{"formula": "Y2NiZn", "case": "thin film exposing the (110) face, approx. thickness 10 Å, Sc instead of the outermost Y", "xc": "HSE06 hybrid DFT", "N(E) within ~0.2 eV of EF [states/eV per atom]": 0.605}
{"formula": "(110)-oriented Pt3Sb2 surface", "sg": "Ibam, no. 72", "case": "16.7 Å thick", "xc": "GGA-PBEsol", "N(E) within ~0.2 eV of EF [states/eV per atom]": 0.401}
{"formula": "Ag7Cu3", "sg": "Amm2", "case": "(010) surface, 7.9 Å film", "xc": "r²SCAN+SOC", "N(E) within ~0.2 eV of EF [states/eV per atom]": 0.256}
{"formula": "(010)-oriented TaWMo2 surface", "sg": "Imm2, no. 44", "case": "4.5 Å thick", "xc": "r2SCAN meta-GGA", "N(E) within ~0.2 eV of EF [states/eV per atom]": 1.280}
{"formula": "AuIn4Sb", "sg": "R-3m", "xc": "r²SCAN+SOC", "N(E) within ~0.2 eV of EF [states/eV per atom]": 0.397}
{"formula": "Zr4AsN2S", "sg": "P-6m2, no. 187", "xc": "HSE06 hybrid DFT", "N(E) within ~0.2 eV of EF [states/eV per atom]": 0.337}
{"formula": "ZrRhAs", "sg": "Pnma", "case": "(010) surface, 7.8 Å film", "xc": "r²SCAN+D3(BJ)+SOC", "N(E) within ~0.2 eV of EF [states/eV per atom]": 0.531}
{"formula": "PtPdZn4", "case": "thin film exposing the (100) face, about 8 Å thick, orientation given in the ordered crystal's axes, with cadmium in place of the outermost zinc", "xc": "GGA-PBEsol", "N(E) within ~0.2 eV of EF [states/eV per atom]": 0.345}